Formula, Symmetry, Case, Method, Result
Ga1 Si1 Zr4, "I422, No. 97", -, BEEF-vdW, volume 20.0 Å^3/atom
S1 Se2 Te1 Zn4, "Pmm2, No. 25", -, DFT (PBEsol), polycrystalline shear modulus in the Voigt-Reuss-Hill approximation 28.77 GPa; Hill Young's modulus EH 74.92 GPa; maximum phonon frequency at Γ (simulation cell) 301.3 cm^-1; Hill-averaged Poisson ratio 0.302; longitudinal wave velocity of the polycrystalline aggregate 4.386 km/s; aggregate shear-wave velocity VS 2.335 km/s
Li2SnGeS4, I-42m, -, PET-OMat-S (machine-learned potential), enthalpy of formation -0.77 eV/atom
Cd2 O6 Sb1 Y1, "R3, No. 146", under +1.5% shear between [0001] and [11-20], r2SCAN meta-GGA, strain-induced change in total energy 0.695 meV/atom; shear stress τ 1.129 GPa
Cu1 Fe2 I1 O6, "R3, No. 146", -, r2SCAN+rVV10, volume 11.2 Å^3/atom
SbAsS3, Pmn21, -, mTASK, hole eff. mass (directional harmonic avg.) 0.726 m0
Te2 V1, "P-3m1, No. 164", under +3.6% shear between [1-100] and [0001], rVV10, wavenumber of the lowest-lying optical phonon at the Brillouin zone centre (negative if imaginary) 96.44 cm^-1
Nb1 Si2 Ta1 W2, "Fmm2, No. 42", -, HSE12s, density of states N(E) averaged over approximately EF ± 0.2 eV 0.564 states/eV per atom
Ga2 O6 Si1 Zn1, "P-3m1, No. 164", lattice parameters set to ZnGa2GeO6 values, optB88-vdW, "calculated direct gap Eg,dir 0.453 eV"
Au2 Ca1 Ge1 S4, "I222, No. 23", -, r2SCAN meta-GGA, wavenumber of the lowest-lying optical phonon at the Brillouin zone centre (negative if imaginary) 40.08 cm^-1
Au3 Ta1 Zn2, "P4/mmm, No. 123", lattice parameters set to TaCu3Zn2 values, r2SCAN meta-GGA, ab-plane electron-phonon resistivity at 300 K 4.968 μΩ-cm; c-axis resistivity due to electron-phonon scattering at 300 K 9.947 μΩ-cm; λe-ph 0.280; mean free path of electrons at 300 K 17.04 nm
CdGeAsSb, Cc, -, DFT (PBEsol), volume 27.8 Å^3/atom